Computed values

At the r²SCAN level, an oxygen atom occupying a carbon lattice site (O_{C}) in 3C-silicon carbide (in its lowest form at each charge) (remark: not checked against measurements) shows a charge-state +2 relaxation volume, Fermi level pinned to the valence band edge of -1.2 Å³, an Ω_rel for q = +2 with E_F at the conduction-band minimum of -2.1 Å³, a sensitivity of the defect formation energy to biaxial tensile strain in the (001) plane, charge state +2, electron chemical potential at the VBM of 24 meV/% and a strain derivative of the defect formation energy under uniaxial tension along [110], charge state +2, Fermi level at the VBM of 13 meV/%.
According to r²SCAN, a carbon atom occupying an oxygen lattice site (C_{O}) in orthorhombic hafnium oxide (Pca2₁) (in its lowest form at each charge) (remark: not checked against measurements) has a charge-state +1 relaxation volume, Fermi level pinned to the valence band edge of 3.5 Å³ and an Ω_rel for q = +1 with E_F at the conduction-band minimum of 5.3 Å³.